First-principles data

PBEsol gives a (001)-oriented rock-salt RbF surface [Fm-3m, #225] (8.6 Å thin film) an ionization energy of 5.77 eV.

vdW-DF-cx predicts that the (10-10) surface of Hf2S [P63/mmc] (11.7 Å film) has a DOS within ~0.2 eV of EF of 0.729 states/eV per atom.